Simulation summary

r²SCAN gives CdMg$_{2}$OTe$_{2}$ (C222) a lowest optical phonon frequency at Γ (imaginary shown as negative) of -32.19 1/cm.